{"compound": "pristine palladium (111) substrate", "system": "surface Pd atom (bonded to 9 Pd, and to C of the adsorbate; level with the adsorbate-free surface's top heavy atom; Pd-Pd 2.76 to 2.79 Å, Pd-adsorbate C 2.22 Å) beside intact adsorbed Ru(EtCp)2, surface concentration Γ = 0.95 nm⁻²", "method": "PBEsol ΔSCF on r2SCAN+rVV10 geometries", "remark": "its lab check passed, but had no case like this; partly dissociated, with a bond stretched by over 18%", "binding energy of the Pd 3d5/2 photoemission line (zero at the Fermi level, calibrated using one measured line) [eV]": 335.24, "EB(Pd 3d5/2) − EB(substrate Pd 3d5/2) [eV]": 0.16}